{"compound": "rock-salt HfN", "space_group": "Fm-3m", "system": "(001) surface, 18.0 Å film", "method": "PBEsol", "average distance from each atom to its closest neighbor [angstrom]": 2.212, "z_max − z_min of the slab's atomic positions [angstrom]": 15.87, "minimum atomic pair distance r_min [angstrom]": 2.125}